| formula | symmetry | system | method | remark | result |
|---|---|---|---|---|---|
| β-Si3N4 | P63/m | C on Si's site next to Hf on Si's site, charge -1, spin 1/2, about Cs symmetry, nucleus: Si with 4 N at 1.73 to 1.78 Å, 2.89 Å from the atom with the most spin, mean of 2 alike | PBEsol on HSE06 geometries | - | net unpaired spin inside the atomic Voronoi polyhedron 0.026 electrons |
| 4H-silicon carbide | P63mc | Re-on-Si substitution (ReSi), 4H polytype, charge +1, spin 1, on the quasi-cubic site of Si, about C3v symmetry, nucleus: Re with 4 C at 1.97 to 1.99 Å, part of the defect and with the most spin | DD-PBE0 on HSE06 geometries | - | net unpaired spin inside the atomic Voronoi polyhedron 1.378 electrons |
| zincblende Si0.5Ge0.5 | F-43m | Ni-on-Si substitution (NiSi), an ordered alloy, charge +1, spin 1/2, about C3v symmetry, nucleus: Si with 4 Ge at 2.39 to 2.41 Å, 3.94 Å from the atom with the most spin, mean of 3 alike | PBEsol on HSE06 geometries | sensitive to the k-mesh | net unpaired spin inside the atomic Voronoi polyhedron 0.032 electrons |
| o-hafnium oxide | Pca21 | C-vacancy pair (CO–VO), charge +1, spin 1/2, on the O site with 4 Hf at a mean 2.18 Å and the O site with 4 Hf at a mean 2.18 Å, about C1 symmetry, nucleus: C with 4 Hf at 2.15 to 2.44 Å, part of the defect and with the most spin | r2SCAN on HSE06 geometries | this charge is never the stable one; the electron may be partly the host's own | net unpaired spin inside the atomic Voronoi polyhedron 0.685 electrons |
| zincblende gallium arsenide | - | Fe interstitial defect (Fe_i), charge +1, spin 3/2, about C3v symmetry, nucleus: Fe with 4 Ga at 2.56 to 2.62 Å and 6 As at 2.78 to 2.89 Å, part of the defect and with the most spin | HSE06 | - | net unpaired spin inside the atomic Voronoi polyhedron 2.900 electrons; integrated s spin density inside the atomic PAW sphere 0.017 electrons; integrated p spin density inside the atomic PAW sphere 0.014 electrons; integrated d spin density inside the atomic PAW sphere 2.796 electrons |
| diamond cubic Si | Fd-3m | Ge on Si's site next to S on Si's site, charge +1, spin 1/2, about C3v symmetry, nucleus: Si with 4 Si at 2.35 to 2.36 Å, 7.97 Å from the atom with the most spin, mean of 3 alike | DD-PBE0 on HSE06 geometries | - | net unpaired spin inside the atomic Voronoi polyhedron 0.008 electrons |
| alpha-gallium nitride | - | Pt interstitial defect (Pt_i), charge +1, spin 1/2, about C1 symmetry, nucleus: Pt with 3 N at 1.95 to 2.45 Å and 5 Ga at 2.23 to 2.67 Å, part of the defect and with the most spin | r2SCAN on HSE06 geometries | - | net unpaired spin inside the atomic Voronoi polyhedron 0.312 electrons |
| rocksalt magnesium oxide | - | Nb-on-Mg substitution (NbMg), charge 0, spin 3/2, about Oh symmetry, nucleus: Nb with 6 O at 2.21 Å, part of the defect and with the most spin | DD-PBE0 on HSE06 geometries | - | net unpaired spin inside the atomic Voronoi polyhedron 2.218 electrons |
| A-type lanthanum oxide | - | Al-vacancy pair (AlLa–VO), charge -1, spin 1/2, on the O site with 4 La at a mean 2.39 Å, about Cs symmetry, nucleus: La with 6 O at 2.35 to 2.86 Å, 3.83 Å from the atom with the most spin | DD-PBE0 on HSE06 geometries | - | net unpaired spin inside the atomic Voronoi polyhedron 0.137 electrons |
| tetragonal rutile tin dioxide | - | Nb-Zn pair (NbSn–ZnSn), charge 0, spin 1/2, about Cs symmetry, nucleus: Sn with 6 O at 2.00 to 2.17 Å, 2.17 Å from the atom with the most spin | r2SCAN on HSE06 geometries | - | net unpaired spin inside the atomic Voronoi polyhedron -0.007 electrons |
| α-quartz silica | - | Ge-Zr pair (GeSi–ZrSi), charge -1, spin 1/2, about C1 symmetry, nucleus: Si with 4 O at 1.59 to 1.64 Å, 3.08 Å from the atom with the most spin | HSE06 | a lower, rearranged state exists | net unpaired spin inside the atomic Voronoi polyhedron 0.009 electrons; integrated s spin density inside the atomic PAW sphere 0.002 electrons; integrated p spin density inside the atomic PAW sphere 0.004 electrons; integrated d spin density inside the atomic PAW sphere 0.003 electrons |
| monoclinic zirconia | P21/c | Cl-Hf pair (ClO–HfZr), charge 0, spin 1/2, on the O site with 3 Zr at a mean 2.09 Å, about C1 symmetry, nucleus: Cl with 1 Hf at 2.42 Å, 2 Zr at 2.44 to 2.59 Å and 3 O at 2.65 to 2.70 Å, part of the defect, 2.44 Å from the atom with the most spin | HSE06 | - | net unpaired spin inside the atomic Voronoi polyhedron 0.014 electrons; integrated p spin density inside the atomic PAW sphere -0.002 electrons; integrated d spin density inside the atomic PAW sphere 0.004 electrons |
| ordered Hf0.5Zr0.5O2 | Pc | Ta-H pair (Ta_Hf–H_i), polar orthorhombic phase, Hf and Zr in alternate (001) planes, charge -1, spin 1/2, about C1 symmetry, nucleus: Zr with 7 O at 2.03 to 2.27 Å, 3.42 Å from the atom with the most spin | HSE06 | - | net unpaired spin inside the atomic Voronoi polyhedron 0.009 electrons; integrated s spin density inside the atomic PAW sphere 0.003 electrons; integrated d spin density inside the atomic PAW sphere 0.007 electrons |
| diamond (carbon) | - | Mg-Si pair (MgC–SiC), charge -1, spin 1/2, about Cs symmetry, nucleus: C with 4 C at 1.52 to 1.55 Å, 4.33 Å from the atom with the most spin | r2SCAN on HSE06 geometries | - | net unpaired spin inside the atomic Voronoi polyhedron 0.011 electrons |
| cubic indium phosphide | F-43m | Pt-on-In substitution (PtIn), charge +1, spin 1, about Cs symmetry, nucleus: In with 4 P at 2.55 to 2.61 Å, 4.17 Å from the atom with the most spin | r2SCAN on HSE06 geometries | the ground state is unsure | net unpaired spin inside the atomic Voronoi polyhedron 0.025 electrons |
| tetragonal strontium titanate | I4/mcm | Ru-on-Ti substitution (RuTi), charge +1, spin 3/2, about C1 symmetry, nucleus: Ti with 6 O at 1.87 to 2.04 Å, 3.93 Å from the atom with the most spin, mean of 3 alike | HSE06 | some of the distortion may be the host's own | net unpaired spin inside the atomic Voronoi polyhedron 0.001 electrons; integrated p spin density inside the atomic PAW sphere -0.001 electrons |